Simulation summary

Q: What does hybrid DFT (HSE06) give for GaSiO₃ [P4₃2₁2, No. 96]?
A: The calculated electronic band gap is 4.39 eV.

Task: estimate the r2SCAN+rVV10 result for the (201) surface of Zr3Ge [P42/n].
Answer: specific surface energy 2.12 J/m^2

Task: estimate the DFT (r2SCAN) result for ScRhAl [I4mm].
Answer: shear modulus G 61.4 GPa and Young's modulus 158 GPa

Q: What does hybrid DFT (HSE06) give for Li₇TaO₆ [R3, No. 146]?
A: The calculated minimum direct band gap is 6.40 eV, the calculated fundamental gap including spin–orbit effects is 6.14 eV, the density is 4.23 g cm⁻³ and the energy relative to competing phases is 32 meV atom⁻¹.

Q: What does hybrid DFT (HSE06) give for GaOF [Cmmm, No. 65]?
A: The calculated electronic band gap is 4.59 eV.

Q: What does r2SCAN+D4 give for HfTaSe [P4/nmm]?
A: The layer exfoliation energy is 23.7 meV/Å^2 and the exfoliation energy without dispersion correction is 9.36 meV/Å^2.

Q: What does DFT (r2SCAN) give for Ta5B2P [I4/mcm]?
A: The average volume per atom is 13.6 Å³ per atom.

Task: estimate the DFT (r2SCAN) result for YRh₄Ga₃ [P4/mmm, No. 123].
Answer: surface energy weighted by Wulff facet area fractions 1.55 J/m^2, Wulff area fraction of the main facet family 48 %, equilibrium morphology flatness 1.031, elongation ratio of the Wulff shape 1, sphericity Ψ of the equilibrium particle shape 0.95 and energy of formation of a 5 nm nanocrystal -0.620 eV atom⁻¹